Simulation summary

When Be_Al in α-AlF₃ in R3̄c is calculated with DFT-r2SCAN, the unpaired electrons (charge 0) is 1 and the unpaired electrons (charge -1) is 0.0. When K_Ge in ordered Ge₀.₂₅Si₀.₇₅ in P4̄m2 (an ordered alloy) is calculated with DFT-r2SCAN (remark: the spin is unsure), the unpaired electrons (charge 0) is 1 and the local moment on the K atom (charge 0, in its PAW sphere) is 0.02 μB. We ran DFT-r2SCAN on K_C in diamond (C) (remark: the spin is unsure) and found that its unpaired electrons (charge +1) is 2, its unpaired electrons (charge 0) is 1, its unpaired electrons (charge -1) is 2, its unpaired electrons (charge -2) is 1, its local moment on the K atom (charge +1, in its PAW sphere) is 0.36 μB and its local moment on the K atom (charge 0, in its PAW sphere) is 0.14 μB. When Nᵢ in YAG (Y₃Al₅O₁₂) in Ia3̄d is calculated with DFT-r2SCAN (remark: the spin is unsure; a lower state may be missing), the unpaired electrons (charge +3) is 0.0, the unpaired electrons (charge +2) is 1, the unpaired electrons (charge +1) is 0.0, the unpaired electrons (charge 0) is 1, the unpaired electrons (charge -1) is 0.0 and the unpaired electrons (charge -3) is 0.0. We ran DFT-r2SCAN on Pdᵢ in 4H-SiC in P6₃mc (remark: the spin is unsure; a lower state may be missing) and found that its unpaired electrons (charge +2) is 0.0, its unpaired electrons (charge +1) is 1, its unpaired electrons (charge 0) is 0.0 and its local moment on the Pd atom (charge +1, in its PAW sphere) is 0.15 μB. When Asᵢ in GaP is calculated with DFT-r2SCAN (remark: the spin is unsure; a lower state may be missing), the unpaired electrons (charge +3) is 0.0, the unpaired electrons (charge 0) is 1, the unpaired electrons (charge -1) is 0.0, the unpaired electrons (charge -3) is 0.0 and the local moment on the As atom (charge 0, in its PAW sphere) is 0.19 μB. When Nᵢ in 2H-WS₂ in P6₃/mmc is calculated with r2SCAN+rVV10 (remark: the spin is unsure; a lower state may be missing), the unpaired electrons (charge 0) is 1, the unpaired electrons (charge -1) is 0.0 and the local moment on the N atom (charge 0, in its PAW sphere) is 0.04 μB. When Nᵢ in 3R-MoS₂ is calculated with r2SCAN+rVV10 (remark: the spin is unsure; a lower state may be missing), the unpaired electrons (charge +1) is 2, the unpaired electrons (charge 0) is 1, the unpaired electrons (charge -1) is 0.0, the local moment on the N atom (charge +1, in its PAW sphere) is 0.08 μB and the local moment on the N atom (charge 0, in its PAW sphere) is 0.02 μB. When N on O's site in cubic Y2O3 in Ia-3 is calculated with DFT-r2SCAN (remark: the spin is unsure), the unpaired electrons (charge +3) is 2, the unpaired electrons (charge +2) is 1, the unpaired electrons (charge 0) is 1, the unpaired electrons (charge -1) is 0.0, the local moment on the N atom (charge +3, in its PAW sphere) is 0.89 μB and the local moment on the N atom (charge +2, in its PAW sphere) is 0.47 μB. We ran DFT-r2SCAN on interstitial Mo in zinc-blende CdS in F-43m (remark: the spin is unsure; a lower state may be missing) and found that its unpaired electrons (charge +4) is 2, its unpaired electrons (charge +3) is 3, its unpaired electrons (charge +2) is 4, its unpaired electrons (charge +1) is 5, its local moment on the Mo atom (charge +4, in its PAW sphere) is 1.57 μB and its local moment on the Mo atom (charge +3, in its PAW sphere) is 2.52 μB. We ran DFT-r2SCAN on interstitial Zn in Al7BN8 in Cm (an ordered alloy) (remark: the spin is unsure; a lower state may be missing; the guest may have taken a host atom's site) and found that its unpaired electrons (charge +1) is 1 and its local moment on the Zn atom (charge +1, in its PAW sphere) is 0.00 μB. We ran DFT-r2SCAN on Fe on Ti's site in tetragonal BaTiO3 in P4mm (remark: the perfect host is probably unstable at 0 K) and found that its unpaired electrons (charge +1) is 3, its unpaired electrons (charge 0) is 4, its unpaired electrons (charge -1) is 5, its unpaired electrons (charge -2) is 4, its local moment on the Fe atom (charge +1, in its PAW sphere) is 2.47 μB and its local moment on the Fe atom (charge 0, in its PAW sphere) is 3.30 μB. When Ti on Ce's site in ceria (CeO2) in Fm-3m is calculated with DFT-r2SCAN, the unpaired electrons (charge +4) is 0.0, the unpaired electrons (charge +3) is 1, the unpaired electrons (charge +2) is 0.0, the unpaired electrons (charge 0) is 0.0 and the local moment on the Ti atom (charge +3, in its PAW sphere) is -0.02 μB. We ran DFT-r2SCAN on Bi on Zn's site in Zn2SnO4 in P4122 (on the 4c site with 4 O neighbours at a mean 1.99 Å) and found that its unpaired electrons (charge +3) is 0.0, its unpaired electrons (charge +2) is 1, its unpaired electrons (charge +1) is 0.0 and its local moment on the Bi atom (charge +2, in its PAW sphere) is 0.07 μB. When Bᵢ in cristobalite-like GeSe₂ in I4̄2d is calculated with r2SCAN+rVV10 (remark: the spin is unsure; a lower state may be missing; the guest may have taken a host atom's site), the unpaired electrons (charge +2) is 1, the unpaired electrons (charge +1) is 0.0 and the local moment on the B atom (charge +2, in its PAW sphere) is -0.01 μB. When Ta_In in ordered In₀.₇₅Al₀.₂₅As in P4̄3m (an ordered alloy) is calculated with r2SCAN+rVV10 (remark: the spin is unsure), the unpaired electrons (charge +2) is 0.0, the unpaired electrons (charge +1) is 1, the unpaired electrons (charge 0) is 2, the local moment on the Ta atom (charge +1, in its PAW sphere) is 0.66 μB and the local moment on the Ta atom (charge 0, in its PAW sphere) is 1.18 μB. When Y_Al in alpha-Al₂O₃ in R3̄c is calculated with DFT-r2SCAN, the unpaired electrons (charge +1) is 1 and the unpaired electrons (charge 0) is 0.0. We ran DFT-r2SCAN on Ta on Hf's site in HfZrO4 in Cmmm (remark: the spin is unsure) and found that its unpaired electrons (charge +1) is 0.0, its unpaired electrons (charge 0) is 1, its unpaired electrons (charge -2) is 1, its unpaired electrons (charge -3) is 0.0, its local moment on the Ta atom (charge 0, in its PAW sphere) is 0.68 μB and its local moment on the Ta atom (charge -2, in its PAW sphere) is 0.58 μB. When Au on Mg's site in MgO in Fm-3m is calculated with DFT-r2SCAN (remark: the spin is unsure), the unpaired electrons (charge +3) is 0.0, the unpaired electrons (charge +2) is 1, the unpaired electrons (charge +1) is 2, the unpaired electrons (charge 0) is 1, the unpaired electrons (charge -1) is 0.0 and the local moment on the Au atom (charge +2, in its PAW sphere) is 0.38 μB. When B on Sc's site in cubic Sc2O3 in Ia-3 (on the 24d site with 6 O neighbours at a mean 2.12 Å) is calculated with DFT-r2SCAN, the unpaired electrons (charge +4) is 0.0, the unpaired electrons (charge +3) is 1, the unpaired electrons (charge +1) is 1, the unpaired electrons (charge 0) is 0.0, the unpaired electrons (charge -2) is 0.0 and the local moment on the B atom (charge +3, in its PAW sphere) is -0.01 μB. We ran DFT-r2SCAN on La on Ge's site in zinc-blende GeSi in F-43m and found that its unpaired electrons (charge +1) is 0.0, its unpaired electrons (charge 0) is 1, its unpaired electrons (charge -1) is 0.0 and its local moment on the La atom (charge 0, in its PAW sphere) is 0.07 μB. When La_W in 2H-WSe₂ in P6₃/mmc is calculated with r2SCAN+rVV10 (remark: the spin is unsure), the unpaired electrons (charge 0) is 1, the unpaired electrons (charge -1) is 2, the unpaired electrons (charge -2) is 1, the unpaired electrons (charge -3) is 0.0, the local moment on the La atom (charge 0, in its PAW sphere) is 0.05 μB and the local moment on the La atom (charge -1, in its PAW sphere) is 0.10 μB. When Zr_Li in ferroelectric LiTaO₃ is calculated with DFT-r2SCAN (remark: the spin is unsure), the unpaired electrons (charge +3) is 0.0, the unpaired electrons (charge +2) is 1 and the unpaired electrons (charge +1) is 0.0. When Coᵢ in monoclinic Ga₂O₃ is calculated with DFT-r2SCAN (remark: a lower state may be missing), the unpaired electrons (charge +4) is 1, the unpaired electrons (charge +3) is 4, the unpaired electrons (charge +2) is 3, the unpaired electrons (charge +1) is 2, the unpaired electrons (charge 0) is 1 and the local moment on the Co atom (charge +4, in its PAW sphere) is 0.80 μB. We ran r2SCAN+rVV10 on Sb_Mo in alpha-MoTe₂ (remark: the spin is unsure) and found that its unpaired electrons (charge +1) is 2, its unpaired electrons (charge 0) is 1, its unpaired electrons (charge -2) is 1, its local moment on the Sb atom (charge +1, in its PAW sphere) is 0.01 μB, its local moment on the Sb atom (charge 0, in its PAW sphere) is 0.01 μB and its local moment on the Sb atom (charge -2, in its PAW sphere) is 0.02 μB. When Pb_B in h-BN is calculated with r2SCAN+rVV10, the unpaired electrons (charge +1) is 0.0, the unpaired electrons (charge 0) is 1 and the unpaired electrons (charge -1) is 0.0. We ran DFT-r2SCAN on Ru_Nb in ferroelectric LiNbO₃ in R3c (remark: the spin is unsure) and found that its unpaired electrons (charge -3) is 0.0, its local moment on the Ru atom (charge +2, in its PAW sphere) is 0.63 μB, its local moment on the Ru atom (charge +1, in its PAW sphere) is 1.29 μB, its local moment on the Ru atom (charge 0, in its PAW sphere) is 1.99 μB, its local moment on the Ru atom (charge -1, in its PAW sphere) is 1.48 μB and its local moment on the Ru atom (charge -2, in its PAW sphere) is 0.84 μB. When interstitial Mo in HfSiO4 in I41/amd is calculated with DFT-r2SCAN (remark: the spin is unsure; a lower state may be missing), the unpaired electrons (charge -2) is 0.0, the unpaired electrons (charge -4) is 0.0, the local moment on the Mo atom (charge +5, in its PAW sphere) is 0.81 μB, the local moment on the Mo atom (charge +3, in its PAW sphere) is 2.33 μB, the local moment on the Mo atom (charge +2, in its PAW sphere) is 1.66 μB and the local moment on the Mo atom (charge +1, in its PAW sphere) is 0.88 μB. We ran DFT-r2SCAN on Moᵢ in GaN (remark: the spin is unsure; a lower state may be missing) and found that its unpaired electrons (charge +4) is 0.0, its unpaired electrons (charge +3) is 3, its unpaired electrons (charge +2) is 2, its unpaired electrons (charge +1) is 1, its local moment on the Mo atom (charge +3, in its PAW sphere) is 2.17 μB and its local moment on the Mo atom (charge +2, in its PAW sphere) is 1.50 μB. When Re_Hf in monoclinic HfO₂ is calculated with DFT-r2SCAN (remark: the spin is unsure), the unpaired electrons (charge +3) is 0.0, the unpaired electrons (charge +2) is 1, the unpaired electrons (charge +1) is 2, the unpaired electrons (charge 0) is 3, the unpaired electrons (charge -1) is 2 and the unpaired electrons (charge -3) is 0.0. When Nb_W in WO₃ in P2₁/c is calculated with DFT-r2SCAN, the unpaired electrons (charge +2) is 1, the unpaired electrons (charge +1) is 0.0 and the unpaired electrons (charge -1) is 0.0. When Sn_Ga in ordered Ga₀.₁₂₅Al₀.₈₇₅N in Cm (an ordered alloy) is calculated with DFT-r2SCAN, the unpaired electrons (charge +1) is 0.0, the unpaired electrons (charge 0) is 1 and the unpaired electrons (charge -1) is 0.0.